Calculated properties

PBE0-D3(BJ)//ωB97X-D3(BJ) gives the gas-phase dissociative ionization e⁻ + SiF3(SMe) → SiF3 + SMe⁺ (rearranged) + 2 e⁻ (remark: not checked against measurements) a minimum energy thermochemically required for the reaction at 0 K of 11.88 eV. B2GP-PLYP-D3(BJ)//ωB97X-D3(BJ) gives the gas-phase ion-pair formation e⁻ + Sn(tBu)(NMe2) → Sn(tBu)⁻ + NMe2⁺ (rearranged) + e⁻ (remark: not checked against measurements) a minimum energy thermochemically required for the reaction at 0 K of 7.43 eV. CCSD(T)//ωB97X-D3(BJ) gives gas-phase dissociative attachment (e + MoF5(SH) → SH + MoF5⁻) (remark: not checked against measurements; some of this molecule's thresholds have a large triples correction) a minimum energy thermochemically required for the reaction at 0 K of -2.04 eV. B2GP-PLYP-D3(BJ)//ωB97X-D3(BJ) predicts that the gas-phase dissociative ionization e⁻ + SbMe2(OSiMe3) → SbMe2 + OSiMe3⁺ (rearranged) + 2 e⁻ (remark: not checked against measurements) has a minimum energy thermochemically required for the reaction at 0 K of 9.71 eV. B2GP-PLYP-D3(BJ)//ωB97X-D3(BJ) gives the gas-phase dissociative electron attachment e⁻ + CoCp(CO)(CNMe) → CoCp(CO) + CNMe⁻ (as loosely held pieces) (CNMe: methyl isocyanide) (remark: not checked against measurements; the double hybrid and the other functionals disagree) a minimum energy thermochemically required for the reaction at 0 K of 2.66 eV. r2SCAN-D4//ωB97X-D3(BJ) gives the gas-phase dissociative electron attachment e⁻ + Mg(OH)(hfac) → Mg(hfac)⁻ + OH (hfac: hexafluoroacetylacetonato) (remark: not checked against measurements; a ground state's spin is unsure) a minimum energy thermochemically required for the reaction at 0 K of 2.74 eV. ωB97M-V//ωB97X-D3(BJ) predicts that the gas-phase ion-pair formation e⁻ + Ti(tBu)(OMe)3 → Ti(tBu)(OMe)2⁺ + OCH3⁻ + e⁻ (remark: not checked against measurements) has a minimum energy thermochemically required for the reaction at 0 K of 8.92 eV. CCSD(T)//ωB97X-D3(BJ) predicts that the gas-phase ion-pair formation e⁻ + SnH2(NMe2)2 → SnH(NMe2)2⁺ + H⁻ + e⁻ (remark: not checked against measurements) has a minimum energy thermochemically required for the reaction at 0 K of 8.52 eV. B2GP-PLYP-D3(BJ)//ωB97X-D3(BJ) gives the gas-phase dissociative ionization e⁻ + NbF5(PMe3) → NbF5⁺ + PMe3 + 2 e⁻ (remark: not checked against measurements) a minimum energy thermochemically required for the reaction at 0 K of 14.50 eV. r2SCAN-D4//ωB97X-D3(BJ) gives the gas-phase dissociative ionization e⁻ + CoCp(CO)(SMe2) → CoCp(SMe2)⁺ + CO + 2 e⁻ (remark: not checked against measurements; a ground state's spin is unsure) a minimum energy thermochemically required for the reaction at 0 K of 7.99 eV. PBE0-D3(BJ)//ωB97X-D3(BJ) predicts that the gas-phase dissociative ionization e⁻ + Mg(OiPr)2 → Mg(OiPr) + OiPr⁺ (rearranged) + 2 e⁻ (remark: not checked against measurements) has a minimum energy thermochemically required for the reaction at 0 K of 9.46 eV. B2GP-PLYP-D3(BJ)//ωB97X-D3(BJ) predicts that the gas-phase dissociative ionization e⁻ + NbO(OH)(OiPr)2 → NbO(OiPr)2⁺ + OH + 2 e⁻ (remark: not checked against measurements) has a minimum energy thermochemically required for the reaction at 0 K of 11.85 eV. r2SCAN-D4//ωB97X-D3(BJ) predicts that the gas-phase dissociative ionization e⁻ + LaCp2(SiH3) → LaCp(SiH3)⁺ (rearranged) + Cp + 2 e⁻ (remark: not checked against measurements) has a minimum energy thermochemically required for the reaction at 0 K of 9.14 eV. B2GP-PLYP-D3(BJ)//ωB97X-D3(BJ) gives the gas-phase dissociative electron attachment e⁻ + CuCp(NH3) → Cu(NH3)⁻ (as loosely held pieces) + Cp (remark: not checked against measurements) a minimum energy thermochemically required for the reaction at 0 K of 2.59 eV. CCSD(T)//ωB97X-D3(BJ) predicts that the gas-phase dissociative electron attachment e⁻ + GeF4(OH2) → GeF3(OH2) + F⁻ (remark: not checked against measurements) has a minimum energy thermochemically required for the reaction at 0 K of 2.03 eV. CCSD(T)//ωB97X-D3(BJ) gives the gas-phase dissociative ionization e⁻ + SnMe2(iPr) → SnMe2⁺ + iPr + 2 e⁻ (remark: not checked against measurements) a minimum energy thermochemically required for the reaction at 0 K of 9.15 eV. PBE0-D3(BJ)//ωB97X-D3(BJ) predicts that the gas-phase dissociative electron attachment e⁻ + V(NtBu)Br3 → VBr3 + NtBu⁻ (remark: not checked against measurements; the double hybrid and the other functionals disagree) has a minimum energy thermochemically required for the reaction at 0 K of 3.48 eV. B2GP-PLYP-D3(BJ)//ωB97X-D3(BJ) gives the gas-phase dissociative electron attachment e⁻ + Ni(CO)2(NCMe) → Ni(CO)2⁻ + MeCN (NCMe: acetonitrile) (remark: not checked against measurements; the double hybrid and the other functionals disagree; spin-contaminated) a minimum energy thermochemically required for the reaction at 0 K of 2.43 eV. CCSD(T)//ωB97X-D3(BJ) predicts that gas-phase dissociative attachment (e + TaCl4(NH2) → NH2 + TaCl4⁻) (remark: not checked against measurements; a ground state's spin is unsure) has a minimum energy thermochemically required for the reaction at 0 K of 1.85 eV. PBE0-D3(BJ)//ωB97X-D3(BJ) gives the gas-phase dissociative electron attachment e⁻ + W(CO)4(thf) → W(CO)4⁻ + THF (thf: tetrahydrofuran) (remark: not checked against measurements) a minimum energy thermochemically required for the reaction at 0 K of -0.50 eV. CCSD(T)//ωB97X-D3(BJ) predicts that the gas-phase dissociative electron attachment e⁻ + BMe2(NC4H8) → BMe(NC4H8)⁻ + CH3 (ligand: pyrrolidino) (remark: not checked against measurements) has a minimum energy thermochemically required for the reaction at 0 K of 4.36 eV. PBE0-D3(BJ)//ωB97X-D3(BJ) gives the gas-phase dissociative electron attachment e⁻ + Mg(OH)(acac) → Mg(acac) + OH⁻ (acac: acetylacetonato) (remark: not checked against measurements) a minimum energy thermochemically required for the reaction at 0 K of 3.08 eV. B2GP-PLYP-D3(BJ)//ωB97X-D3(BJ) predicts that the gas-phase dissociative ionization e⁻ + Zr(NMe2)3(OSiH3) → Zr(NMe2)3 + SiH3O⁺ (rearranged) + 2 e⁻ (remark: not checked against measurements) has a minimum energy thermochemically required for the reaction at 0 K of 12.12 eV. CCSD(T)//ωB97X-D3(BJ) gives THF⁺/AlCl3⁻ ion-pair formation from gas-phase AlCl3(thf) by electron impact, e⁻ + AlCl3(thf) → AlCl3⁻ + THF⁺ + e⁻ (thf: tetrahydrofuran) (remark: not checked against measurements) a minimum energy thermochemically required for the reaction at 0 K of 9.70 eV. PBE0-D3(BJ)//ωB97X-D3(BJ) gives the gas-phase dissociative ionization e⁻ + BPhCl2 → BCl2 + Ph⁺ + 2 e⁻ (remark: not checked against measurements) a minimum energy thermochemically required for the reaction at 0 K of 13.22 eV. PBE0-D3(BJ)//ωB97X-D3(BJ) gives the gas-phase dissociative ionization e⁻ + RhCp(vtms)(CO) → RhCp(vtms) + CO⁺ + 2 e⁻ (vtms: vinyltrimethylsilane) (remark: not checked against measurements) a minimum energy thermochemically required for the reaction at 0 K of 15.83 eV. B2GP-PLYP-D3(BJ)//ωB97X-D3(BJ) gives the gas-phase dissociative ionization e⁻ + Zr(NCO)(NMe2)3 → Zr(NMe2)3⁺ + NCO + 2 e⁻ (remark: not checked against measurements) a minimum energy thermochemically required for the reaction at 0 K of 10.73 eV. B2GP-PLYP-D3(BJ)//ωB97X-D3(BJ) predicts that the gas-phase DI process e⁻ + W(PF3)4 → 2e⁻ + W(PF3)3⁺ + PF3 (remark: not checked against measurements) has a minimum energy thermochemically required for the reaction at 0 K of 10.25 eV. PBE0-D3(BJ)//ωB97X-D3(BJ) predicts that the gas-phase dissociative ionization e⁻ + Mn(OH)(Me-amd) → Mn(OH)⁺ + Me-amd + 2 e⁻ (Me-amd: N,N'-dimethylacetamidinato) (remark: not checked against measurements) has a minimum energy thermochemically required for the reaction at 0 K of 11.18 eV. PBE0-D3(BJ)//ωB97X-D3(BJ) predicts that the gas-phase dissociative electron attachment e⁻ + SbH(NEtMe)2 → Sb(NEtMe)2 + H⁻ (remark: not checked against measurements) has a minimum energy thermochemically required for the reaction at 0 K of 2.01 eV. r2SCAN-D4//ωB97X-D3(BJ) predicts that the gas-phase dissociative ionization e⁻ + CoFCl(tmeda) → CoFCl + tmeda⁺ + 2 e⁻ (tmeda: tetramethylethylenediamine) (remark: not checked against measurements) has a minimum energy thermochemically required for the reaction at 0 K of 8.95 eV. PBE0-D3(BJ)//ωB97X-D3(BJ) predicts that the gas-phase dissociative ionization e⁻ + Sc(SMe)3 → Sc(SMe)2 + SMe⁺ (rearranged) + 2 e⁻ (remark: not checked against measurements) has a minimum energy thermochemically required for the reaction at 0 K of 11.75 eV.